Calculated properties

According to PBEsol, intermetallic ZrTa5Au2 [P-4m2] has an energy of mixing from Zr3Au and Ta3Au in the Pm-3n structure of 7.221 meV/atom.